Computed values

Al3CuMn2 (#12) was studied in r2SCAN, where its shear modulus G equals 74 GPa and its Young's modulus E equals 180 GPa.